Computed values

Within r2SCAN+rVV10 with HSE06 band edges, a Ba$_2$ZnBi$_2$(010)/rhombohedral Ga$_2$O$_3$(01$\bar{1}$2) junction is found to have a valence band discontinuity ΔE$_v$ (positive if higher in Ba$_2$ZnBi$_2$) of 4.10 eV and a conduction band discontinuity ΔE$_c$ (positive if higher in Ba$_2$ZnBi$_2$) of -0.50 eV.

a MoTe$_2$/MoSSe heterobilayer was studied in r2SCAN+rVV10, where its interfacial binding energy (E$_b$) equals 17.32 meV/Å^2, its van der Waals gap equals 3.743 angstrom and its interface dipole equals -0.016 eV.

Within r2SCAN with hybrid band edges, amorphous Al0.5B0.5O0.33N0.78 on 4H-SiC (remark: a learned potential made the glass; this method failed a lab check: barrier for electrons) is found to have a conduction band offset (Al$_{0.5}$B$_{0.5}$O$_{0.33}$N$_{0.78}$ minus 4H-SiC) of 0.863 eV.

GaP0.25Sb0.75/In0.6875Al0.3125As on InP(001) was studied in HSE06 + spin-orbit coupling, where its conduction band discontinuity ΔE$_c$ (positive if higher in In$_{0.6875}$Al$_{0.3125}$As) equals -0.490 eV, its valence band discontinuity ΔE$_v$ (positive if higher in GaP$_{0.25}$Sb$_{0.75}$) equals 0.636 eV, its calculated band gap E$_g$ of GaP$_{0.25}$Sb$_{0.75}$ equals 0.858 eV and its calculated band gap E$_g$ of In$_{0.6875}$Al$_{0.3125}$As equals 1.003 eV.

Al/Si junction, Al(001) on Si(001), with substitutional Ge on the Si site at the interface (impurity sheet density 1.69×10¹⁴ cm⁻²) was studied in r2SCAN (remark: the contact is strongly strained; an idealized interface; this method failed its lab check), where its E(impurity at interface) − E(impurity in bulk Si) equals -0.19 eV.

a largely disordered AuTi electrode on HfO$_2$, with 4.5 interfacial O atoms per nm² was studied in r2SCAN (remark: a learned potential made the glass), where its work function Φ of the detached electrode equals 4.457 eV.

Ir(111) on BN(0001) (layered boron nitride structure) was studied in r2SCAN+rVV10 with HSE06 band edges, where its n-SBH equals 3.81 eV.

Within r2SCAN+rVV10, an InGaSb$_2$(112) [zincblende (110)]/cubic HfO$_2$(110) junction is found to have a work of separation of 0.92 J m⁻², a minimum interfacial distance of 1.84 angstrom and an interface dipole of 1.71 eV.